DFT results

Task: estimate the HSE06-D3(BJ)//r²SCAN+rVV10 result for the etch step (*O)3Si(OH) + HF(g) + H2O(g) → (*O)2SiF(OH) + *OH + H2O(g) (HF breaking the Si-O back bond, with H2O as the proton's relay) on amorphous SiO₂ surface bearing 4.1 OH per square nanometre (initial d(Si–O) = 1.60, 1.63, 1.64, 1.64 Å at one Si site, 1.45 nm² supercell) (remark: r2SCAN+rVV10 missed its lab check on barriers; a higher saddle may lie on the way; one patch of a glass that a learned potential made; one site of one small amorphous model; the surface is metastable, as it has a lower form).
Answer: E_a from the adsorbed state 1.21 eV, apparent activation barrier relative to the separated reactants -0.11 eV and E_a,rev (from the adsorbed products) 0.38 eV

Q: What does r²SCAN+rVV10 give for the reaction Ga(C2H5)3(g) → Ga(C2H5)2* + C2H5* (dissociative adsorption; Ga(C2H5)2 goes to the Ge rest atom and C2H5 to the Ge adatom) at an adatom and the nearest rest atom (bare Ge and bare Ge) on clean Ge(111)-(2×2) with adatoms (A = 1.66 nm² per surface cell) (remark: this method missed its lab check on barriers)?
A: The E_a from the adsorbed state is 0.39 eV, the relative energy of the transition state (zero = separated reactants) is -0.79 eV, the reverse activation energy is 0.96 eV and the energetic span of the reaction path (largest rise from any state to a later one) is 0.39 eV.